Simulation summary

When a sheet of CoICl is calculated with PET-OMat-S (machine-learned potential), the mixing enthalpy ΔH_mix with respect to CoCl₂ and CoI₂ in the same 2D structure is 20.95 meV/atom.